Computed values

- 3C-SiC (F-43m) with N on 6.25% of the C sites (3.0×10²¹ cm⁻³), periodic array of neutral dopants, at the undoped r2SCAN lattice, no spin-orbit coupling: HSE06 on r²SCAN geometries (remark: not checked against measurements) Fermi level relative to the conduction band minimum of the undoped host at the same electron concentration with a jellium background 1.017 eV
- α-cristobalite SiO₂(101) with 4.9 Q3 silanols (single Si-OH) per nm², reaction Hf-O-H* + AlMe3 → Hf-O-AlMe2* + CH4 (next cycle's ligand exchange; following O-H* + HfCl4 → O-HfCl3* + HCl and then O-HfCl3* + H2O → O-HfCl2(OH)* + HCl and then O-HfCl2(OH)* + H2O → O-HfCl(OH)2* + HCl and then O-HfCl(OH)2* + H2O → O-Hf(OH)3* + HCl; the grafted Hf is bonded to one O and one OH of the surface), 1.63 nm² cell: transition-state theory on ωB97M-V//r²SCAN+rVV10 (remark: r2SCAN+rVV10 missed its lab check on barriers) log10 k_ads→TS (k in s⁻¹) at 100 °C 3.7, log10 k_ads→TS (k in s⁻¹) at 200 °C 5.6, log10 k_ads→TS (k in s⁻¹) at 300 °C 6.9, log10 k_ads→TS (k in s⁻¹) at 400 °C 7.8
- SiH3(NEt2) adsorbed on Si(100)-(2×1), with one Cl on each dimer atom, coverage 0.85 per nm², intact: ωB97M-V//r²SCAN+rVV10 (remark: not checked against measurements) energy of adsorption, negative when adsorption is favorable -0.43 eV
- TaN (tantalum(III) nitride) (P-6m2, hexagonal), WC-type structure, under a constant hydrostatic pressure of 4 GPa, in tension along [2-1-10], other stresses relaxed, stress and strain counted from the hydrostatic state: DFT-r2SCAN lateral strain ε_lat parallel to [0001] at 1% axial extension -0.1 %, lateral strain ε_lat parallel to [0001] at 2.5% axial extension -0.3 %, lateral strain ε_lat parallel to [0001] at 5% axial extension -0.6 %, lateral strain ε_lat parallel to [0001] at 7.5% axial extension -0.9 %, lateral strain ε_lat parallel to [0001] at 10% axial extension -1.2 %, lateral strain ε_lat parallel to [0001] at 12.5% axial extension -1.4 %
- gas-phase dissociative electron attachment e⁻ + Ta(NtBu)(NEt2)2 → Ta(NtBu)(NEt2)⁻ + NEt2: PBE0-D3(BJ)//ωB97X-D3(BJ) (remark: not checked against measurements) thermochemical threshold Eth(0 K) 3.34 eV
- single Ni atom on S-deficient freestanding monolayer 1T-ZrS₂, one S atom removed from the top surface: RPBE on r²SCAN+rVV10 geometries (remark: not checked against measurements) through-sheet diffusion barrier from above, starting at the landing site 1.51 eV, penetration barrier from below, relative to the landing site 2.18 eV
- Ru(0001), with a full layer of H in fcc hollows, C atom (bonded to 3 H and N; one of 2 alike) of intact adsorbed 1,3-dimethylimidazol-2-ylidene, coverage 0.99 per nm²: r²SCAN+rVV10 (remark: at best metastable, as a reacted form is lower) d_C-H 1.09 Å, d_C-N 1.45 Å, height relative to the topmost heavy atom of the surface before adsorption 3.3 Å
- H-transfer step from adsorbed SiH₃ to the Mo(110) surface, SiH₃* → SiH₂* + H*: r²SCAN+rVV10//rev-vdW-DF2 (remark: the same calculation in rev-vdW-DF2 missed its lab check) Ea from the adsorbed reactant 0.09 eV
- ring-C5 adsorbed on Ir(111), ring-C5: a ring of bare carbon atoms: RPBE//rev-vdW-DF2 (remark: the same calculation in rev-vdW-DF2 missed its lab check) formation energy relative to CH₄(g) and H₂(g) 11.84 eV
- reaction CH₃C(O)OOH + GeH₂(SiH₃)₂ → CH₃COOH + GeH₂(SiH₃)(OSiH₃) in aqueous solution, undissociated molecules at 1 mol/L in pure water, no explicit solvent: DLPNO-CCSD(T)/CBS//B3LYP-D4 plus ωB97M-V/SMD solvation (remark: checked against only a few measurements) reaction Gibbs energy ΔrG at 25 °C -425.1 kJ/mol
- CH₂NH adsorbed on Ru/Si-terminated CsCl-type RuSi(110): detailed balance with unit sticking on optB88-vdW//rev-vdW-DF2 (remark: the same calculation in rev-vdW-DF2 missed its lab check on binding energies) log10 k_des (s⁻¹) at 200 °C 6.2, log10 k_des (s⁻¹) at 300 °C 8.2, log10 k_des (s⁻¹) at 400 °C 9.6
- fluorinated wurtzite ZnO(10-10) with 11.9 F/nm², reaction Zn(OCH3)* + F* + Si(CH3)3(OCH3)(g) → Zn(OCH3)2* + SiF(CH3)3(g) at a top Zn atom (originally bonded to 4 F and 1 O), 1.34 nm² cell: ωB97M-V//r²SCAN+rVV10 (remark: not checked against measurements; the surface is metastable, as it has a lower form) reaction energy of ligand uptake -0.47 eV